DFT results

AlZn2Y2 (Cmmm, No. 65) by r²SCAN -> dip position in the reflection spectrum 540 nm, reflectance at the dip 45 %
Al2Ru2Sc (P4/mbm, No. 127) by r²SCAN -> dip position in the reflection spectrum 490 nm, reflectance at the dip 46 %